Computed values

AgSeCl4 (C2/c, no. 15) by r2SCAN+rVV10 => electron effective mass parallel to the layers 0.67 m_e, DOS effective mass m_d* of the conduction band 1.6 m_e, conduction band effective density of states N_c at room temperature 5.2e+19 cm⁻³, CB1–CB2 separation within the CBM spin channel 1.94 eV, hole effective mass m_p* 1.3 m_e, effective mass of holes within the layers 0.85 m_e
CaCo2Mn4O12 (C2) by r2SCAN+U+rVV10 => electron effective mass parallel to the layers 1.8 m_e, DOS effective mass m_d* of the conduction band 3.4 m_e, conduction band effective density of states N_c at room temperature 1.6e+20 cm⁻³, CB1–CB2 separation within the CBM spin channel 0.01 eV, E_CBM(opposite spin) − E_CBM 0.52 eV, hole effective mass m_p* 4.7 m_e
C4H6CuO6 (P21/c, no. 14) by r2SCAN+rVV10 => electron effective mass parallel to the layers 17 m_e, DOS effective mass m_d* of the conduction band 11 m_e, conduction band effective density of states N_c at room temperature 9.3e+20 cm⁻³, CB1–CB2 separation within the CBM spin channel 0.00 eV, E_CBM(opposite spin) − E_CBM 2.78 eV, hole effective mass m_p* 9.1 m_e
AgMgBr4 (P-1, no. 2) by r2SCAN+rVV10 => electron effective mass parallel to the layers 1.4 m_e, DOS effective mass m_d* of the conduction band 3.7 m_e, conduction band effective density of states N_c at room temperature 1.8e+20 cm⁻³, CB1–CB2 separation within the CBM spin channel 0.01 eV, hole effective mass m_p* 4.0 m_e, effective mass of holes within the layers 4.8 m_e
PbPuBr6 (C2/m) by r2SCAN+rVV10 => electron effective mass parallel to the layers 2.7 m_e, DOS effective mass m_d* of the conduction band 5.4 m_e, conduction band effective density of states N_c at room temperature 3.1e+20 cm⁻³, CB1–CB2 separation within the CBM spin channel 0.24 eV, E_CBM(opposite spin) − E_CBM 1.18 eV, hole effective mass m_p* 0.97 m_e
PtSnS4 (P2/m) by r2SCAN+rVV10 => electron effective mass parallel to the layers 0.57 m_e, DOS effective mass m_d* of the conduction band 1.5 m_e, conduction band effective density of states N_c at room temperature 4.5e+19 cm⁻³, E_CB2 − E_CB1 0.65 eV, hole effective mass m_p* 0.95 m_e, effective mass of holes within the layers 2.6 m_e
CuZnCl4 (P-1, no. 2) by r2SCAN+rVV10 => electron effective mass parallel to the layers 9.8 m_e, DOS effective mass m_d* of the conduction band 10 m_e, conduction band effective density of states N_c at room temperature 8.1e+20 cm⁻³, CB1–CB2 separation within the CBM spin channel 3.48 eV, hole effective mass m_p* 2.9 m_e, effective mass of holes within the layers 2.4 m_e
BiGaAl2Se6 (C2/c, no. 15) by r2SCAN+rVV10 => electron effective mass parallel to the layers 0.44 m_e, DOS effective mass m_d* of the conduction band 1.1 m_e, conduction band effective density of states N_c at room temperature 2.9e+19 cm⁻³, E_CB2 − E_CB1 0.23 eV, hole effective mass m_p* 2.2 m_e, effective mass of holes within the layers 1.9 m_e
MnH2C6O4S (C2/c, no. 15) by r2SCAN+rVV10 => electron effective mass parallel to the layers 6.5 m_e, DOS effective mass m_d* of the conduction band 6.0 m_e, conduction band effective density of states N_c at room temperature 3.7e+20 cm⁻³, CB1–CB2 separation within the CBM spin channel 0.01 eV, hole effective mass m_p* 39 m_e, effective mass of holes within the layers 26 m_e
YCrBr6 (C2, no. 5) by r2SCAN+U+rVV10 => electron effective mass parallel to the layers 4.7 m_e, DOS effective mass m_d* of the conduction band 3.2 m_e, conduction band effective density of states N_c at room temperature 1.4e+20 cm⁻³, CB1–CB2 separation within the CBM spin channel 0.07 eV, E_CBM(opposite spin) − E_CBM 1.41 eV, hole effective mass m_p* 2.6 m_e
C14H8Ag2N8 (P-1, no. 2) by r2SCAN+rVV10 => electron effective mass parallel to the layers 1.4 m_e, DOS effective mass m_d* of the conduction band 1.7 m_e, conduction band effective density of states N_c at room temperature 5.6e+19 cm⁻³, E_CB2 − E_CB1 1.41 eV, hole effective mass m_p* 3.3 m_e, effective mass of holes within the layers 8.4 m_e
MoO2Br2 (Pmm2, no. 25) by r2SCAN+rVV10 => electron effective mass parallel to the layers 2.0 m_e, DOS effective mass m_d* of the conduction band 5.0 m_e, conduction band effective density of states N_c at room temperature 2.8e+20 cm⁻³, E_CB2 − E_CB1 0.51 eV, hole effective mass m_p* 1.2 m_e, effective mass of holes within the layers 0.95 m_e
Ni5(TeO3)4Cl2 (C2/c, no. 15) by r2SCAN+U+rVV10 => electron effective mass parallel to the layers 13 m_e, DOS effective mass m_d* of the conduction band 8.2 m_e, conduction band effective density of states N_c at room temperature 5.9e+20 cm⁻³, CB1–CB2 separation within the CBM spin channel 0.11 eV, hole effective mass m_p* 8.9 m_e, effective mass of holes within the layers 6.2 m_e
Na2PoO2(OH)4 (C2/c, no. 15) by r2SCAN+rVV10 => electron effective mass parallel to the layers 0.68 m_e, DOS effective mass m_d* of the conduction band 0.65 m_e, conduction band effective density of states N_c at room temperature 1.3e+19 cm⁻³, E_CB2 − E_CB1 0.87 eV, hole effective mass m_p* 13 m_e, effective mass of holes within the layers 27 m_e
TbUSe4 (C2/m, no. 12) by r2SCAN+rVV10 => electron effective mass parallel to the layers 5.7 m_e, DOS effective mass m_d* of the conduction band 6.7 m_e, conduction band effective density of states N_c at room temperature 4.4e+20 cm⁻³, CB1–CB2 separation within the CBM spin channel 0.02 eV, hole effective mass m_p* 1.1 m_e, effective mass of holes within the layers 0.83 m_e
C6H8CdN10O4 (C2/c, no. 15) by r2SCAN+rVV10 => electron effective mass parallel to the layers 23 m_e, DOS effective mass m_d* of the conduction band 16 m_e, conduction band effective density of states N_c at room temperature 1.6e+21 cm⁻³, E_CB2 − E_CB1 0.00 eV, hole effective mass m_p* 12 m_e, effective mass of holes within the layers 8.4 m_e
AuAlSe2 (C2, no. 5) by r2SCAN+rVV10 => electron effective mass parallel to the layers 0.35 m_e, DOS effective mass m_d* of the conduction band 0.54 m_e, conduction band effective density of states N_c at room temperature 1e+19 cm⁻³, E_CB2 − E_CB1 0.06 eV, hole effective mass m_p* 1.9 m_e, effective mass of holes within the layers 1.4 m_e
Ti3Br7Cl (Cm) by r2SCAN+U+rVV10 => electron effective mass parallel to the layers 2.7 m_e, DOS effective mass m_d* of the conduction band 3.0 m_e, conduction band effective density of states N_c at room temperature 1.3e+20 cm⁻³, CB1–CB2 separation within the CBM spin channel 0.08 eV, E_CBM(opposite spin) − E_CBM 0.73 eV, hole effective mass m_p* 1.8 m_e
AuTeI (P21/c, no. 14) by r2SCAN+rVV10 => electron effective mass parallel to the layers 0.57 m_e, DOS effective mass m_d* of the conduction band 2.3 m_e, conduction band effective density of states N_c at room temperature 8.8e+19 cm⁻³, E_CB2 − E_CB1 0.01 eV, hole effective mass m_p* 1.5 m_e, effective mass of holes within the layers 1.4 m_e
NaTcCl4 (P-1, no. 2) by r2SCAN+rVV10 => electron effective mass parallel to the layers 11 m_e, DOS effective mass m_d* of the conduction band 9.2 m_e, conduction band effective density of states N_c at room temperature 7e+20 cm⁻³, CB1–CB2 separation within the CBM spin channel 0.83 eV, hole effective mass m_p* 4.6 m_e, effective mass of holes within the layers 4.6 m_e
C4H6O4Zn (P21/c, no. 14) by r2SCAN+rVV10 => electron effective mass parallel to the layers 4.8 m_e, DOS effective mass m_d* of the conduction band 5.3 m_e, conduction band effective density of states N_c at room temperature 3.1e+20 cm⁻³, E_CB2 − E_CB1 0.00 eV, hole effective mass m_p* 4.9 m_e, effective mass of holes within the layers 3.3 m_e
PdTeBr2 (P-1, no. 2) by r2SCAN+rVV10 => electron effective mass parallel to the layers 0.60 m_e, DOS effective mass m_d* of the conduction band 1.1 m_e, conduction band effective density of states N_c at room temperature 3e+19 cm⁻³, E_CB2 − E_CB1 0.02 eV, hole effective mass m_p* 1.1 m_e, effective mass of holes within the layers 1.0 m_e
RbTaOBr4 (C2) by r2SCAN+rVV10 => electron effective mass parallel to the layers 1.4 m_e, DOS effective mass m_d* of the conduction band 3.7 m_e, conduction band effective density of states N_c at room temperature 1.8e+20 cm⁻³, E_CB2 − E_CB1 0.38 eV, hole effective mass m_p* 2.1 m_e, effective mass of holes within the layers 1.6 m_e
LiPH2Se2 (C2/m, no. 12) by r2SCAN+rVV10 => electron effective mass parallel to the layers 0.39 m_e, DOS effective mass m_d* of the conduction band 0.63 m_e, conduction band effective density of states N_c at room temperature 1.3e+19 cm⁻³, E_CB2 − E_CB1 1.12 eV, hole effective mass m_p* 0.99 m_e, effective mass of holes within the layers 0.78 m_e